Computed values

MACE-MPA-0 (machine-learned potential) predicts that a nanosheet of NbWSe4 (isotropic in-plane strain of +1%) has an energy relative to the unstrained cell of 2.890 meV/atom and a mean in-plane stress, positive in tension of 1.368 N/m.